formula  space group  system  functional  CBM depth below vacuum [eV]  experiment
Sb2Te3  R-3m  sheet, 1 layer  LDA  4.44  -
(110) InN surface  No. 216  thickness t = 10.7 Å  WC  4.86  InN (P63mc): electron affinity = 5.8 eV (approximate)
(110) β-GaN surface  -  thickness t = 4.8 Å  PBE  4.34  GaN (P63mc): electron affinity = 4.1 eV
SnPtS4  No. 10  nanosheet, 3 ML  PBE+D3(BJ)  4.87  -